Simulation summary

| Crystal | Symmetry | Functional | Remark | Energy of formation [eV per atom] |
|---|---|---|---|---|
| GeSi<sub>6</sub>C<sub>7</sub> | R3m, No. 160 | PET-OMAD-S (machine-learned potential) | - | -0.2 |
| PbZrTe<sub>3</sub> | P6<sub>3</sub>/mmc, No. 194 | PET-OMat-S (machine-learned potential) | - | -0.4 |
| LaMnCu2 | P4/mmm | DFT-PBEsol | not the ground state | 0.1 |
| Ti<sub>2</sub>HfCN<sub>2</sub> | Imm2, No. 44 | DFT-PBE | - | -1.6 |